First-principles data

r2SCAN+rVV10 run on Sr-doped monoclinic Hf0.5Zr0.5O2 (P21/c) with Sr on 3.12% of cation sites and charge-compensating vacancies on 1.56% of O sites, film constrained in plane to the (111) net of the polar phase, biaxially strained by +2%, own lowest-energy orientation, alloy modeled by one Zr16Hf15SrO63 SQS finished: mean Born effective charge of Sr = 2.68 e, mean Born effective charge of Hf = 5.18 e, mean Born effective charge of Zr = 5.25 e, mean Born effective charge of O = -2.61 e
r2SCAN+rVV10 run on polar o-ZrO2 with 3.12% of the cations replaced by Sr and 1.56% of the O sites left vacant as compensation, film orientation (111), -3% biaxial strain, Zr31SrO63 simulation cell, one quasi-random structure finished: mean Born effective charge of Sr = 2.68 e, mean Born effective charge of Zr = 5.35 e, mean Born effective charge of O = -2.67 e
r2SCAN+rVV10 run on Sr-doped monoclinic Hf0.75Zr0.25O2 (P21/c) with Sr on 3.12% of cation sites and charge-compensating vacancies on 1.56% of O sites, fully relaxed, single Hf23Zr8SrO63 SQS finished: mean Born effective charge of Sr = 2.67 e, mean Born effective charge of Hf = 5.14 e, mean Born effective charge of Zr = 5.20 e, mean Born effective charge of O = -2.58 e
r2SCAN+rVV10 run on polar o-HfO2 with 6.25% of the cations replaced by Sr and 3.12% of the O sites left vacant as compensation, film orientation (111), -2% biaxial strain, Hf30Sr2O62 simulation cell, one quasi-random structure finished: mean Born effective charge of Sr = 2.65 e, mean Born effective charge of Hf = 5.14 e, mean Born effective charge of O = -2.57 e